DFT results

Within DFT (PBE), Na3TaS4 (space group R3c) is found to have a volume of 23.9 Å^3/atom. tetragonal NaLi2BN2 (space group I4/mmm) was studied in HSE06 hybrid DFT, where its computed energy gap equals 3.42 eV. Within r2SCAN+rVV10, monoclinic LiAuIn2Se4 (space group C2/m) is found to have a mass density of 6.14 g/cm^3 and a cohesion energy of 3.37 eV atom⁻¹. trigonal Li7Ga2 (space group P-3m1) was studied in DFT (PBE), where its formation energy from the elements equals -0.20 eV atom⁻¹.